Calculated properties

At the HSE06 level, an O vacancy with 2 added H near the interface of Al2O3 on Ga-terminated GaAs(001) (0.1 Å into the amorphous Al2O3 from interface 1, the upper cation-terminated (001) face of GaAs against Al2O3) (remark: one site in one model; includes a wider rearrangement of the stack; a lower structure may be missing; not checked against measurements) shows a binding energy (positive if bound) relative to 2 separate atoms of interstitial H 5.5 Å into the amorphous Al2O3 (Fermi level at mid-gap of GaAs) of 0.03 eV and a binding energy (positive if bound) relative to 2 separate atoms of interstitial H 5.5 Å into the amorphous Al2O3 (Fermi level at the CBM of GaAs) of 1.91 eV.

At the HSE06 level, C-site F next to Si-site vanadium in 4H-SiC (4H polytype, charge +1, spin 3/2, on the hexagonal site of C and the quasi-cubic site of Si, about C1 symmetry, nucleus: Si with 4 C at 1.87 to 1.89 Å, 5.31 Å from the atom with the most spin) (remark: this charge is never the stable one; a state with opposed spins is lower; the ground state is unsure; the isotropic part lacks core polarization) shows an A_iso(²⁹Si) of -14.4 MHz and an anisotropic part b of the silicon-29 hyperfine interaction (where A∥ = a + 2b) of -1.16 MHz.

At the optB88-vdW//rev-vdW-DF2 level, the reaction CH2CHCH2* → CH2CHCH* + H* on Al/Rh-terminated RhAl(110) precovered with 4.0 Al(CH3) per nm² (1.01 nm² cell) (remark: not checked against measurements) shows a ΔrE for separately adsorbed species of 0.59 eV.

At the r²SCAN level, an O atom (bonded to 1 In and 2 Ga; 2.87 Å from the defect) at an O vacancy (charge +2; the missing O was bonded to 1 In and 2 Ga; nearest metals Ga at 2.1 Å, In at 2.3 Å, Ga at 3.1 Å, Ga at 3.5 Å and In at 3.6 Å) in amorphous indium gallium oxide with an atomic In:Ga ratio of 1:5 (remark: not checked against measurements; a learned potential made the glass; without the cell's charged background, about 0.2 eV higher per unit of positive charge; with the core hole its sign may differ) shows an initial-state O 1s core-level binding energy shift relative to the O average in the defect-free film of 0.03 eV and a ΔEB(O 1s, initial state) with respect to the same site in the defect-free cell of 0.37 eV.

According to rev-vdW-DF2, the reaction SiH3N(CH3)2* → N(CH3)2* + SiH3* on Si-terminated PtSi(011) (axes b < a < c) precovered with 3.8 PF3 per nm² (surface cell area 1.58 nm²) (remark: this method missed its lab check on clean surfaces' barriers; the barrier may be far too high, as the path may not begin at the reactant's lowest pose; counts from the reactant's rearranged layer; the top may be too high, as its layer is in a higher form than the reactant's; any barrier to entering the layer is left out) has an energy of the activated complex relative to the reactant in the gas phase of -0.23 eV.

At the PBEsol level, the band of the antisymmetric C-H stretch of CH3 bonded to C (4 modes per cell) at the reacting site before the step O-H* + (O)2Hf(NEtMe)2* → (O)3Hf(NEtMe)* + HNEtMe (earlier: Hf(NEtMe)4 binds at O-H and loses NEtMe as HNEtMe, then the grafted group loses NEtMe as HNEtMe to another O-H) on a-SiO2 terminated by OH at an areal density of 4.1 nm⁻² (cell area 1.5 nm²) (remark: one small patch, and a learned potential made the glass) shows a d_avg of the bonds involved in the stretching mode of 1.103 Å.

At the HSE06 on r2SCAN geometries level, an O atom (bonded to 1 In and 3 Zn at 1.92 to 2.13 Å) in amorphous In-Ga-Zn oxide (In:Ga:Zn = 1:3:6) (defect-free, quenched sample 5) (remark: such values missed their lab check; a learned potential made the glass) shows an electric quadrupole coupling constant C_Q of the O-17 nucleus of -1.96 MHz.

At the r²SCAN level, an O atom (bonded to 1 In, 2 Ga and 1 Zn at 1.85 to 2.15 Å) in amorphous 3:2:1 indium-gallium-zinc oxide (quenched sample no. 4, free of defects) (remark: such values missed their lab check; a learned potential made the glass) shows an electric quadrupole coupling constant C_Q of the O-17 nucleus of -3.14 MHz and an electric field gradient asymmetry parameter of 0.47.

According to rev-vdW-DF2 on r2SCAN+rVV10 geometries, the reaction Zr-O + H2 → Zr-H + H-O of one molecule with one Zr-O bond in a-Zr2Al2O7 (reaction at one typical 2.16 Å bond, where the attacked Zr has 6 O ligands and the departing O binds 1 Al and 2 Zr at 117° and 125° to that bond) (remark: the same calculation in r2SCAN+rVV10 missed its lab check on reaction energies; a learned potential made the glass; other bonds change too; the search is unsure in glasses with a metal; the attacked bond doesn't fully break) has a reaction energy ΔE referenced to the isolated molecule and the bare glass, negative if favorable of 1.76 eV.

At the HSE06 on r2SCAN geometries level, an O atom (bonded to 2 In, 1 Ga and 1 Zn; 2.77 Å from the defect) at an O vacancy with one H 4.2 Å away (charge -1; as H on metal; the missing O was bonded to 1 In and 2 Ga; the metals nearest to the vacant site are Zn at 1.7 Å, In at 1.8 Å, In at 2.3 Å, In at 2.4 Å and Ga at 3.5 Å) in amorphous 4:1:1 indium-gallium-zinc oxide (remark: such values missed their lab check; a learned potential made the glass; metals trap two of the electrons, and in HSE06 such forms are almost never as stable as charge +1) shows an electric quadrupole coupling constant C_Q of the O-17 nucleus of 3.37 MHz.

According to r2SCAN molecular dynamics, the recoil ejection of Al(OH) from the surface of hydroxylated α-Al2O3(0001), with 5.1 terminal OH and 5.1 bridging OH per nm² (single trajectory, recoil energy 14.98 eV, whole Al(OH) group kicked along the outward surface normal, 3 Al–O bonds to the surface, group's Al atom 2.31 Å below the topmost atom, 1.37 nm² cell, 0 K) has a magnetisation integrated within the Al(OH) group's atomic spheres at t = 108.79 fs of 0.09 μ_B.

According to HSE06 on r2SCAN geometries, Pmc21 MgZnO2 doped with 1.3×10^21 cm^-3 Ta on Mg sites (6.25% substitution) (ordered alloy, periodic array of neutral dopants, at the undoped r2SCAN lattice, site symmetry 1, no spin-orbit coupling) (remark: not checked against measurements; another form is close in energy, and other methods may prefer it) has a calculated mean energy of the Ta d level in the gap (above the valence band edge) of 2.70 eV, a calculated bottom of the Ta d level in the gap (above the valence band edge) of 2.67 eV, a calculated top of the Ta d level in the gap (above the valence band edge) of 2.74 eV, a filling of the Ta d level in the gap of 100 % and a share on Ta of the Ta d level in the gap of 33 %.

At the r2SCAN+rVV10 with HSE06 band edges + a hydrogenic model with r2SCAN's band mass level, the point defect Mg_i in rhombohedral Bi2Se3 (best-case growth conditions for incorporation, μ_Mg = -2.21 eV with the elemental standard state as zero) (remark: a lower state may be missing; not checked against measurements) shows a defect formation energy of the +1 charge state for EF at the valence band edge of 0.16 eV and a defect formation energy of the 0 charge state for EF at the valence band edge of 0.97 eV.

At the r²SCAN level, an O atom (bonded to 1 In and 3 Ga at 1.95 to 2.38 Å) in amorphous indium gallium oxide with an atomic In:Ga ratio of 2:1 (quenched sample no. 8, free of defects) (remark: such values missed their lab check; a learned potential made the glass) shows an electric quadrupole coupling constant C_Q of the O-17 nucleus of -2.20 MHz and an electric field gradient asymmetry parameter of 0.84.

At the HSE06 on r2SCAN+rVV10 geometries level, polar orthorhombic (Pca21) HfO2 with Y on 3.12% of the cation sites and P on 3.12% of the cation sites (stress-free, one quasi-random Hf30YPO64 cell, lowest unconstrained path found for polarization reversal in 32 formula units) shows a calculated E_gap (at the transition state) of 5.54 eV.

At the HISS level, a single F-for-O substitution in an amorphous InGaZnO4 model obtained by cooling at 3 K ps⁻¹ (O site coordinated by one Ga (1.85 Å), one Zn (1.96 Å) and two In (2.16, 2.38 Å) in the pristine host) (remark: a learned potential made the glass; not checked against measurements; one site in one model) shows a Fermi level, counted upwards from the conduction band minimum, at which the ion takes two electrons and parts into a neutral O vacancy and a distant ion (charge +1) of -0.10 eV.

According to r2SCAN-D4//ωB97X-D3(BJ), the reactant complex of the gas-phase ligand exchange Al(CH3CH(CH3)O)(CH3)2 + Ga(CH3)3 → Al(CH3)3 + Ga(CH3CH(CH3)O)(CH3)2 (spin multiplicity 1) (remark: not checked against measurements) has a 298 K enthalpy referenced to the isolated reactants of -63.4 kJ/mol.

According to PBE0-D3(BJ)/SMD//B3LYP-D4 with no outer waters, the aqueous conversion of [Mn(C6H4O2)(OH)(H2O)2]⁻ (distorted trigonal bipyramidal, sextet, ligand bound by 2 phenolic O) to [Mn(C6H5O2)(OH)2(H2O)]⁻ (tetrahedral, sextet, ligand bound by 1 phenolic O, protonated at phenolic O) (balanced by liquid water; ligand, in any protonation state: catecholate) (remark: not checked against measurements) has a standard free energy change ΔG° at 25 °C of 18.4 kJ/mol.

At the harmonic transition-state theory on rev-vdW-DF2 level, the reaction Hf(CH3O)(MeCp)2(NH)* → Hf(MeCp)2(NH)* + CH3O* on Hf/N-terminated HfN(100) (remark: this method missed its lab check on barriers; an adsorbate's ring lies on the surface, and has nearly left its metal; the barrier may be too low, as DFT didn't follow the whole path) shows a log₁₀(k_−1/s⁻¹), reverse step, per site with θ = 1 for each reacting adsorbate, T = 300 °C of -2.9.

According to HSE06, the La_Zr–N_O center in monoclinic ZrO2 in #14 (lowest-energy configuration for each charge state) (remark: not checked against measurements) has a charge-state transition level (+3/+1) referenced to the VBM of 1.65 eV, a pressure coefficient of the energy separation from the VBM up to the (+3/+1) level of -12 meV/GPa and a pressure coefficient of EC − ε(+3/+1) of 8 meV/GPa.

At the r²SCAN level, the point defect In_i in N3 Nb4 in #139 shows a q_Bader(In) of -0.51 e, an In site moment, m(In) of 0 μ_B, a trace of the relaxation volume tensor of 20.4 Å³, a d_min(In-Nb) of 2.49 Å and a d_min(In-N) of 3.04 Å.

At the LAK on r2SCAN geometries level, a Zn atom (bonded to 4 O; 3.85 Å from the defect) at interstitial H (charge -1; as a hydroxyl; nearest metals In at 2.5 Å, In at 2.6 Å, In at 2.8 Å, In at 2.9 Å and In at 3.3 Å) in amorphous indium zinc oxide with an atomic In:Zn ratio of 1:2 (remark: such values missed their lab check; a learned potential made the glass; metals trap two of the electrons, and in HSE06 such forms are almost never as stable as charge +1; includes a lasting rearrangement of the glass) shows a C_Q (e²qQ/h) of ⁶⁷Zn of 23.7 MHz.

At the r²SCAN level, the point defect Y_Zr in Si2 Zr1 in #63 (element-rich limits at μi = μi(pure element) or where a vacancy formation energy reaches zero, other compounds neglected) (remark: not checked against measurements) shows an Y impurity formation energy in the Zr-rich limit, referenced to bulk Y of 0.05 eV and an Y impurity formation energy in the Si-rich limit, referenced to bulk Y of -1.53 eV.

At the LAK ΔSCF on r2SCAN geometries level, an In atom (with a share of the trapped electrons; neighbours O at 2.16, 2.19, 2.24, 2.28 and 2.30 Å; nearest metal In at 3.06 Å; 2.09 Å from the defect) at an O vacancy with one H 2.8 Å away (charge -1; as H on metal; the missing O was bonded to 4 In; the metals nearest to the vacant site are In at 1.8 Å, In at 2.1 Å, In at 2.1 Å, In at 2.6 Å and In at 3.7 Å) in amorphous In2O3 (remark: not checked against measurements; a learned potential made the glass; it may ionize in a larger cell; metals trap two of the electrons, and in HSE06 such forms are almost never as stable as charge +1; without the cell's charged background, about 0.2 eV higher per unit of positive charge) shows an indium 3d core-level binding energy minus its mean value in the film without defects of 0.11 eV.

At the HSE06 level, polar orthorhombic (Pca21) HfO2 with V on 12.5% of the cation sites and N on 6.25% of the anion sites (fully relaxed Hf28V4O60N4 supercell, one special quasi-random structure) (remark: not checked against measurements) shows a calculated E_gap (counting any defect levels) of 3.87 eV.

According to rev-vdW-DF2, the band of the antisymmetric C-H stretch of CH3 bonded to Si (2 modes per cell) at the reacting site after the step SiH3CH3(g) → SiH3* + CH3* (at the two atoms of one dimer (bare Si and bare Ge)) on otherwise H-covered Si(001)-2×1 (2.4 nm² cell) (remark: not checked against measurements; the product may have lower forms) has an IR intensity per cell with the field normal to the surface of 0.2 km/mol.

According to rev-vdW-DF2, the reaction AlH3* + CuCl* → AlH3Cl* + Cu* on Al/Cu-terminated η2-CuAl(001) (axes b < c < a) (remark: this method puts whole depositions too far uphill) has a ΔrE for separately adsorbed species of 0.06 eV.

At the LAK on r2SCAN geometries level, a Zn atom (bonded to 4 O; to 5 O without the defect; 2.25 Å from the defect) at an O vacancy holding two H (charge +2; as one H on metal and a hydroxyl; the missing O was bonded to 2 In and 2 Zn; nearest metals In at 1.9 Å, Zn at 2.1 Å, Zn at 2.2 Å, In at 2.6 Å and Zn at 3.7 Å) in amorphous 5:1:3 indium-gallium-zinc oxide (remark: such values missed their lab check; a learned potential made the glass) shows a C_Q (e²qQ/h) of ⁶⁷Zn of 12.5 MHz.

According to HISS, oxygen interstitial defect in a-Ga-Zn-O, Ga/Zn = 1/2 (site stable as a peroxide at charge 0, O coordinated by Ga (1.94 Å) and Ga (1.94 Å), its partner O by Zn (2.05 Å) and Zn (2.06 Å), with EF at the CBM and the chemical potential taken from ½O2) (remark: a learned potential made the glass; not checked against measurements, and a related check on crystals missed; one site in one model) has a defect formation energy E^f[X^q] for q = 0 of 1.00 eV.

According to optB88-vdW//rev-vdW-DF2, SiH3Cl adsorbed on the mixed cobalt/silicon-terminated (100) face of CoSi already covered with 3.4 CH2CHCH2 species per square nanometer (surface cell area 1.17 nm²) (remark: the same calculation in rev-vdW-DF2 missed its lab check on clean surfaces; the layer rearranges into a higher form than its reference, and a lower one may exist; it may split as it lands) has an adsorption energy (negative values indicate binding) of -0.88 eV and a change in adsorbate binding energy from the clean surface (positive = weakened, negative = strengthened) of 0.61 eV.

According to RPBE on r2SCAN geometries, Ga_i migration in B2 Ti1 in #191 (remark: not checked against measurements; may not be converged with the cell's size) has a solution energy at the highest saddle point, relative to bulk Ga of 11.98 eV.

At the optB86b-vdW level, two GaSe-type Ga2SSe layers, S-Ga-Ga-Se (from the bottom) on Se-Ga-Ga-S (from the bottom), AbbA CbbC stacked (site letters run upward through the stack, cations lowercase and anions uppercase) (remark: not checked against measurements; sensitive to the choice of valence shells) shows a relative energy with respect to AbbA BaaB stacking of -3.75 meV per unit cell and a vdW gap d_vdW (atomic plane to atomic plane) of 3.052 Å.